crystal	space group	case	theory	remark	result
TMSCl on clean GaN(101̄0)	-	coverage 1.01 per nm², reacted: split into SiC2H6Cl (on Ga and N) and CH3 (on Ga), 1 Si-C bond opened	HSE06-D3//r2SCAN+rVV10	not checked against measurements; other products may be lower	adsorption energy with surface reaction, referenced to the gas-phase molecule (exothermic negative) -2.97 eV
palladium monosilicide	Pnma	C interstitial	DFT-r2SCAN	-	relaxation volume in a 192-site supercell 12.0 Å³; minimum interatomic distance between the defect atom and Si 1.80 Å; Bader charge on the C point-defect atom -2.40 e
low-cristobalite SiO₂ (101) facet terminated by single silanols at 4.9/nm²	-	C atom (bonded to 3 H and Al) of intact adsorbed AlMe, adsorbate coverage of 0.61 per nm²	PBEsol ΔSCF on r2SCAN+rVV10 geometries	not checked against measurements	core-level C 1s binding-energy shift (relative to C bonded to 3 H and Al in gaseous AlMe) -1.01 eV
a-Si₄O₅N₂	-	one CO2 molecule, at the bottleneck of one simulation cell, within a ring of 8 Si, 4 N and 4 O, centered 1.93 Å from the nearest atom of the unperturbed glass, shortest contact C···O 2.29 Å	r2SCAN on r2SCAN+rVV10 geometries	not checked against measurements; a learned potential made the glass; for the intact gas, which may also react with the glass	E_TS − E_gas for permeation (TS: highest point of the easiest path through the glass, gas: free-gas reference state) 3.13 eV; energy barrier for diffusion along the easiest path through the glass (highest point minus lowest-energy site) 3.11 eV
gaseous CuCp(C2Me2)	-	name: (2-butyne)(cyclopentadienyl)copper	binary-encounter-Bethe (BEB) theory on Hartree-Fock orbitals with an ωB97M-V threshold	not checked against measurements; Hartree-Fock's electronic state may differ from DFT's	electron-impact ionization rate constant (Maxwellian EEDF, T_e = 2 eV) 1.6e-15 m³/s; electron-impact ionization rate constant (Maxwellian EEDF, T_e = 3 eV) 7.7e-15 m³/s; electron-impact ionization rate constant (Maxwellian EEDF, T_e = 5 eV) 3.5e-14 m³/s; electron-impact ionization rate constant (Maxwellian EEDF, T_e = 10 eV) 1.6e-13 m³/s
reaction 2 CoCp(CO)2(g) + 9 AlH3(N(CH3)3)(g) → Co2Al9(s) + 2 CpH(g) + 9 N(CH3)3(g) + 4 CO(g) + 25/2 H2(g)	-	-	r2SCAN+rVV10//rev-vdW-DF2	this method missed its lab check, putting depositions too far uphill	reaction energy (electronic) 0.54 eV; ΔG at 200 °C with each gas at 1 bar -9.75 eV; ΔG at 300 °C with each gas at 1 bar -11.76 eV; ΔG at 400 °C with each gas at 1 bar -13.76 eV
O vacancy near the interface of HfO₂/SiO₂ on the Si(110) substrate	-	in SiO₂ (amorphous), 2.5 Å away from its boundary with the upper (110) side of the Si slab, interface no. 1, site with 2-fold silicon coordination	TASK	one site in one model; one charge is only metastable; not converged with the cell's size; the same calculation in HSE06 missed its lab check	(+2/0) charge transition level above the Si VBM -0.74 eV; (+1/0) charge transition level above the Si VBM -2.32 eV
wurtzite AlN with In on 16.7% of the cation sites	-	(0001) film at +3% biaxial strain, one quasi-random Al40In8N48 cell, uniform polarization reversal through the layered hexagonal structure	DFT (LDA)	the same calculation in r2SCAN+rVV10 missed its lab check; real films switch at far lower fields	intrinsic switching field from the maximum slope of the energy path, forward 26.7 MV/cm; intrinsic switching field from the maximum slope of the energy path, backward 26.5 MV/cm
P21/c monoclinic phase of Hf₀.₅Zr₀.₅O₂ with Ca dopants at 9.38% of cation sites and charge-neutralizing O vacancies at 4.69% of sites	-	zero external stress, random alloy modelled by one Zr₁₅Hf₁₄Ca₃O₆₁ SQS	DFT-PBEsol	not checked against measurements	ε_∞ (mean) 4.90
aqueous-phase reaction between SiF₂(SiH₃)₂ and H₂O₂ forming SiF₂(SiH₃)(OSiH₃) and H₂O	-	1 mol dm⁻³ in pure water, undissociated forms, no explicit solvent	ωB97M-V/C-PCM//B3LYP-D4	checked against only a few measurements	change in Gibbs energy on reaction at 25 °C -552.3 kJ mol⁻¹
alpha-aluminium oxide	R3̄c	complex of the H interstitial and a Zn-on-Al substitution, charge 0, C1 symmetry, local vibrational mode: the 2nd highest of 3, a bend or wag of H across its bond to O	DFT-r2SCAN	-	kinetic energy distribution (KED) fraction for the H atom in the defect 0.96; angle between the c axis and the displacement of the defect H atom 60 °
cubic zinc-blende Al₀.₆₇Sc₀.₃₃N with 12.5% of the cations substituted by B	-	zero external stress, random alloy modelled by one Al₂₆Sc₁₆B₆N₄₈ SQS	r2SCAN+rVV10	-	average AIM (Bader) charge of Al 2.48 e; average AIM (Bader) charge of Sc 1.86 e; average AIM (Bader) charge of B 2.20 e; average AIM (Bader) charge of N -2.24 e
amorphous In-Ga-Zn oxide (In:Ga:Zn = 1:2:1)	-	O atom (neighbours Ga at 1.86 Å (which has 3 O), Ga at 2.01 Å (5 O), In at 2.14 Å (6 O), Zn at 2.21 Å (5 O); 3.04 Å from the defect) at an O vacancy (charge +1; the missing O was bonded to 1 In, 2 Ga and 1 Zn; nearest metals Ga at 1.8 Å, In at 2.4 Å, Ga at 2.4 Å, Zn at 2.4 Å and Ga at 3.5 Å)	HSE06 on r2SCAN geometries	not checked against measurements; a learned potential made the glass; this form is never the stable one in HSE06	isotropic ¹⁷O hyperfine constant a_iso -42.8 MHz; ¹⁷O hyperfine tensor eigenvalue closest to zero -31.5 MHz; intermediate-magnitude principal component of the oxygen-17 hyperfine interaction -31.7 MHz; ¹⁷O hyperfine principal value (largest in magnitude) -65.1 MHz
vacant O site near the boundary between non-crystalline Al₂O₃ and non-crystalline InGa₃Zn₂O₈	-	distance to interface 1 = 4.9 Å, in a-InGa₃Zn₂O₈, nearest neighbors 1 × Ga, 1 × In, 1 × Zn	TASK	one site in one model; the glass itself may hold the carrier; a lower structure may be missing; the same calculation in HSE06 missed its lab check	defect level (+2/0) above E_V of a-InGa₃Zn₂O₈ 2.02 eV
one Pt atom on free-standing graphene with a single C vacancy under 4% biaxial tensile strain	-	-	RPBE on r2SCAN+rVV10 geometries	the same calculation in r2SCAN+rVV10 missed its lab check	binding energy at the global-minimum site with respect to the free atom, positive if bound 7.46 eV; transition-state energy relative to the isolated atom, for passage through the sheet -5.71 eV; energy of the most strongly bound site measured from the adatom state on the pristine sheet -6.12 eV; transition-state energy of through-layer migration, adatom on the pristine layer as reference -4.37 eV
adsorbate-free (111) surface of CoSi₂ with Si/Co/Si as its top three atomic layers	-	C atom (in C4CoO4; bonded to O and Co; C-O 1.14 Å, C-Co 1.79 Å; one of 2 alike) of reacted Co2(CO)8 (split into 2 × C4CoO4 (on Co and Si)), adsorbate coverage of 0.91 per nm²	r2SCAN ΔSCF on r2SCAN+rVV10 geometries	its lab check passed, but had no case like this; other products may be lower	C 1s core-level binding energy relative to E_F (calibrated against one experimental peak) 286.14 eV
AlCl₃F* → AlCl₂F* + Cl* on the Al-terminated Al₃Ta(110) surface	-	-	harmonic transition-state theory on r2SCAN+rVV10//rev-vdW-DF2	the same calculation in rev-vdW-DF2 missed its lab check on barriers	log10 of the forward rate constant in s⁻¹ at 200 °C 12.2; log10 of the forward rate constant in s⁻¹ at 300 °C 12.2; log10 of the forward rate constant in s⁻¹ at 400 °C 12.3; common logarithm of the rate constant of the back reaction in s⁻¹ per site, at 300 °C and unit coverages 10.8
4H-silicon carbide	-	complex of a C-site vacancy and a Cl-on-C substitution, both defect sites at hexagonal (h) C positions, net magnetization 1 μB in charge state +2 and 0 μB in charge state +1, with charge state +2 in a metastable structure	r2SCAN + one-dimensional multiphonon theory with HSE06 coupling	other routes probably dominate; such values missed their lab check badly, and real capture can be far faster	direct nonradiative multiphonon electron capture cross section at T = 300 K, initial charge state +2 3.8e-19 cm²
ferroelectric orthorhombic (Pca2_1) Hf₀.₅Zr₀.₅O₂ with 3.12% uncompensated oxygen vacancies (per O site)	-	Hf₁₆Zr₁₆O₆₂ SQS (one configuration), (001) film, in-plane strain +2% biaxial, single domain, long axis labelled 1, polarization axis labelled 3 with its sense taken from the fluorite parent	r2SCAN+rVV10	not checked against measurements	clamped-film piezoelectric coefficient d33,f along the film normal -7.77 pm/V
dissociative attachment of a free electron to MoOS₂ (gas phase, products MoOS⁻ and S)	-	-	r2SCAN-D4//ωB97X-D3(BJ)	not checked against measurements	0 K thermochemical threshold energy 2.07 eV
gas-phase proton-transfer reaction SiHCl₃ + (CH₃)₂NNH₂ → SiCl₃NHN(CH₃)₂ + H₂	-	-	ωB97M-V//ωB97X-D3(BJ)	-	enthalpy change from reactants to products at 298 K -69.7 kJ mol⁻¹; ΔG of reaction at 100 °C and 1 bar -49.5 kJ mol⁻¹; ΔG of reaction at 200 °C and 1 bar -43.7 kJ mol⁻¹; ΔG of reaction at 300 °C and 1 bar -38.2 kJ mol⁻¹; ΔG of reaction at 400 °C and 1 bar -32.8 kJ mol⁻¹
ferroelectric lithium tantalate	R3c	B interstitial, optimal growth conditions for doping, B at -0.62 eV on a chemical-potential scale where the pure element is 0	r2SCAN with HSE06 band edges	a lower state may be missing; not checked against measurements	E_f(q = +3, E_F = E_VBM) -10.18 eV; E_f(q = +1, E_F = E_VBM) -0.94 eV; E_f(q = 0, E_F = E_VBM) 4.37 eV; E_f(q = -1, E_F = E_VBM) 9.07 eV; formation energy with the Fermi level at midgap -2.03 eV
a-In–Ga–Zn–O with cation ratio In:Ga:Zn = 5:1:6	-	In atom (with a share of the trapped electrons; neighbours O at 2.03, 2.04, 2.21 and 2.26 Å; nearest metal Zn at 3.10 Å; 2.18 Å from the defect) at an O vacancy (charge 0; the missing O was bonded to 4 In; nearest metals In at 1.5 Å, In at 2.1 Å, In at 2.2 Å, In at 2.6 Å and Zn at 3.7 Å)	LAK ΔSCF on r2SCAN geometries	not checked against measurements; a learned potential made the glass	In 3d binding energy relative to the average for indium in the defect-free film 0.16 eV
wurtzite aluminum nitride	-	B-on-Al substitution, neutral, defect concentration 1 × 10²⁰ cm⁻³	HSE06 (partly with r2SCAN force constants) + T-matrix and Boltzmann transport	the same calculation in r2SCAN missed its lab check	mode-averaged phonon-defect scattering rate at 2 THz with only the interatomic force constants (IFCs) perturbed 0.041 ns⁻¹; mode-averaged phonon-defect scattering rate at 3 THz with only the interatomic force constants (IFCs) perturbed 0.28 ns⁻¹; mode-averaged phonon-defect scattering rate at 4 THz with only the interatomic force constants (IFCs) perturbed 1.2 ns⁻¹; mode-averaged phonon-defect scattering rate at 6 THz with only the interatomic force constants (IFCs) perturbed 8.5 ns⁻¹; mode-averaged phonon-defect scattering rate at 8 THz with only the interatomic force constants (IFCs) perturbed 49 ns⁻¹; mode-averaged phonon-defect scattering rate at 12 THz with only the interatomic force constants (IFCs) perturbed 44 ns⁻¹